Computed values

Compound  Symmetry  Method  Result
ZrWRe  Imma  r2SCAN  density 14.23 g/cm³; energy above competing phases 2 meV/atom; cohesive energy 7.36 eV/atom; states at Fermi level 0.56 per eV per atom
ZrIn₂  I4₁/amd  r2SCAN  density 8.02 g/cm³; energy above competing phases -13 meV/atom; cohesive energy 3.90 eV/atom; states at Fermi level 0.32 per eV per atom
NH₄Lu₂Be₂F₁₁  R3  r2SCAN  density 4.54 g/cm³; cohesive energy 5.08 eV/atom
CdGeN2  Pna21  r2SCAN  density 6.74 g/cm³; energy above competing phases -7 meV/atom; cohesive energy 3.74 eV/atom
Sc₃CuO  Pm3̄m  r2SCAN  density 4.41 g/cm³; energy above competing phases 106 meV/atom; cohesive energy 5.14 eV/atom; states at Fermi level 0.75 per eV per atom
Zn5Mn4O9  Cmc21  r2SCAN  density 5.19 g/cm³; energy above competing phases 12 meV/atom; cohesive energy 4.29 eV/atom
Ta₄NiP  Pmc2₁  r2SCAN  density 14.40 g/cm³; energy above competing phases 173 meV/atom; cohesive energy 7.10 eV/atom; states at Fermi level 0.68 per eV per atom